First-principles data

compound; system; method; remark; average number of molecule–surface bonds [per molecule]; average length of the bonds between the molecule's oxygen and surface tin [angstrom]
clean rutile SnO2(110) slab; ordered monolayer of the phosphonic acid C12H11O3P (R-PO(OH)2 → RPO3H* + H*, R = biphenyl-4-yl, H* on a surface anion), 3.11 molecules per nm², 2 per cell; rev-vdW-DF2; "sensitive to the slab's thickness; a proton has passed between the heads, so the equation gives their average form"; 1.5; 2.10